The neutral point defect V_P in ordered AlP0.25As0.75 (No. 25) (supercell size: 32 atoms) was studied in LDA (remark: doubtful: the moment doesn't fit the electron count, so bands are partly filled on this k-mesh), where its total spin magnetic moment of the cell equals 0.659 μB and its largest atomic spin magnetic moment equals 0.148 μB.

Within SevenNet-l3i5+D3(BJ) (machine-learned potential), ScInO3 (No. 155) is found to have an E_form of -2.6 eV atom⁻¹.